Calculated properties

SnCu₂MgSe₄ (space group P4̄2m, tetragonal) by r2SCAN (remark: doubtful: the average over energy may be far from the value at the Fermi level itself, and can even change the other way) => electronic density of states near the Fermi level (within about 0.4 eV) 0.227 states/eV per atom
AuNaSe₂ (space group P2₁/c, monoclinic), (010) facet, 12.5 Å thick layer by vdW-DF-cx => ionization energy 4.64 eV
AgC2O2 (space group P21/c) by PBEsol => VRH shear modulus G 8.71 GPa, Young's modulus (Voigt–Reuss–Hill average) 23.07 GPa, Poisson's ratio (Hill) 0.324
Cd4HgSeTe4 (space group Cm), (010) surface, 4.5 Å film by HSE06 => surface formation energy 0.16 J/m2